First-principles data

compound & case & method & remark & result \\
\hline
amorphous In-Zn oxide (In:Zn = 1:1) & O atom (neighbours Zn at 1.91 Å (which has 4 O), Zn at 1.95 Å (4 O), In at 2.09 Å (6 O)), defect-free, quenched sample 2, 1 eV broadening, energy scale calibrated to ZnO's measured peak & LAK with a full core hole on r2SCAN geometries & not checked against measurements; a learned potential made the glass & peak cross-section of the O K-edge absorption (1st of 3 peaks) 0.84 Mb; peak cross-section of the O K-edge absorption (2nd of 3 peaks) 0.62 Mb; peak cross-section of the O K-edge absorption (3rd of 3 peaks) 0.45 Mb \\
Ga2O3 (amorphous) & O atom (neighbours Ga at 1.84 Å (which has 4 O), Ga at 1.89 Å (4 O), Ga at 2.01 Å (6 O)), defect-free, quenched sample 3, 1 eV broadening, energy scale calibrated to ZnO's measured peak & r2SCAN with a full core hole & not checked against measurements; a learned potential made the glass & peak cross-section of the O K-edge absorption (1st of 4 peaks) 1.08 Mb; peak cross-section of the O K-edge absorption (2nd of 4 peaks) 0.95 Mb; peak cross-section of the O K-edge absorption (3rd of 4 peaks) 0.91 Mb; peak cross-section of the O K-edge absorption (4th of 4 peaks) 0.37 Mb \\
amorphous In-Ga-Zn oxide (In:Ga:Zn = 1:1:4) & O atom (of a hydroxyl; neighbours Ga at 1.92 Å (which has 4 O), Zn at 2.09 Å (4 O), Zn at 2.14 Å (4 O); H at 1.004 Å; 1.0 Å from the defect) at interstitial H (charge +1; as a hydroxyl; nearest metals Ga at 2.5 Å, Zn at 2.5 Å, Zn at 2.5 Å, Zn at 2.6 Å and Zn at 2.9 Å), 1 eV broadening, energy scale calibrated to ZnO's measured peak & r2SCAN with a full core hole & not checked against measurements; a learned potential made the glass & peak cross-section of the O K-edge absorption (1st of 2 peaks) 1.44 Mb; peak cross-section of the O K-edge absorption (2nd of 2 peaks) 1.43 Mb \\
amorphous oxide with a metal composition of In:Ga:Zn = 1:1:2 & O atom (neighbours Ga at 1.89 Å (which has 4 O), Zn at 1.98 Å (4 O), In at 2.03 Å (4 O)), defect-free, quenched sample 4, 1 eV broadening, energy scale calibrated to ZnO's measured peak & r2SCAN with half a core hole & not checked against measurements; a learned potential made the glass & peak cross-section of the O K-edge absorption (1st of 4 peaks) 1.31 Mb; peak cross-section of the O K-edge absorption (2nd of 4 peaks) 1.15 Mb; peak cross-section of the O K-edge absorption (3rd of 4 peaks) 0.45 Mb; peak cross-section of the O K-edge absorption (4th of 4 peaks) 0.50 Mb \\